Computed values

* monoclinic hafnium oxide in P2_1/c, #14, complex formed by Cu at an interstitial site and N replacing O, charge +1, spin 1/2, on the O site with 3 Hf at a mean 2.08 Å, about C1 symmetry, nucleus: O with 1 Cu at 1.95 Å and 3 Hf at 2.15 to 2.19 Å, 1.95 Å from the atom with the most spin, mean of 2 alike: PBEsol on HSE06 geometries ¹⁷O Fermi contact term -42.3 MHz, anisotropic ¹⁷O hyperfine coupling constant b (A∥ = a + 2b) -19.0 MHz, nuclear quadrupole coupling constant of ¹⁷O -3.35 MHz, N↑ − N↓ in the atom's Voronoi cell 0.115 electrons